{"compound": "CuPt-ordered InGaSb2", "system": "-2% (0001) biaxial strain", "method": "GGA-PBEsol", "lattice constant a [Å]": 4.379, "lattice constant c [Å]": 22.18, "density [g/cm³]": 5.789, "mean distance to the nearest neighbour [Å]": 2.676, "shortest distance from Sb to its first shell of neighbours [Å]": 2.641, "longest distance from Sb to its first shell of neighbours [Å]": 2.812}